AcCmN2 in R-3m by r2SCAN meta-GGA => solar absorptance α_s (opaque) 73 %, daylight transmission at 10 nm thickness 59 %, width of the hyperbolic region 0.00 eV, average imaginary part of the interband relative permittivity (800–2500 nm) 7.2